Calculated properties

When the band of the O-H stretch of hydrogen-bonded OH bonded to Si (one mode per cell) at the reacting site after the step Hf-O-H* + SiMe3(NMe2) → Hf-O-SiMe3* + HNMe2 (earlier: HfCl4 binds at O-H and loses Cl as HCl, then H2O replaces the grafted group's Cl with OH, releasing HCl (three times)) on low-cristobalite SiO$_{2}$(101) (single-silanol coverage: 4.9 nm⁻²) (cell area 1.6 nm²) is calculated with rev-vdW-DF2 (remark: another conformer than in r2SCAN+rVV10; the product may have lower forms), the mean length of the stretching bonds is 0.995 Å. When the band of the bend of CH bonded to two C, Ir and Pt (mixed with the rock of CH2 bonded to C and Ir; the 4th highest in wavenumber of 4 such; 2 modes per cell) at the reacting site after the step Pt(MeCp)Me3 → C9H15Pt* + H* (Pt(MeCp)Me3 dissociates at a C-H bond of the ring's methyl) on Ir(111) with a (2×2) O adlayer at quarter-monolayer coverage in fcc hollows (cell area 1.0 nm²) is calculated with r2SCAN+rVV10 (remark: not checked against measurements; the product may have lower forms), the infrared intensity (per cell, field normal to the surface) is 87 km/mol. We ran r2SCAN+rVV10 on the reaction H(surface) + 1/2 Cl2(g) → Cl(surface) + 1/2 H2(g) on partially Cl-substituted Ge(110):H (one H per top Ge atom, 8.8 H nm⁻² exchanged for Cl) (1.36 nm² surface cell) (remark: this method missed its lab check on metals) and found that its mean reaction energy (from zero up to this coverage) is -1.45 eV. We ran ωB97M-V/C-PCM//B3LYP-D4 on H$_{3}$PO$_{4}$-mediated aqueous-phase hydrolysis of the Si–N linkage in SiH-NH at one vertex of a cage-like silicon nitride cluster, Si$_{4}$(NH)$_{6}$, carrying H at its other vertices (3 additional explicit H₂O, etchant at 1 mol L⁻¹, associative reaction path) (remark: this method missed its lab check; no saddle was found, so a constrained structure stands in for it) and found that its Gibbs energy of the first transition state relative to the separated reactants (Si-O forms, 25 °C) is 19.0 kJ/mol.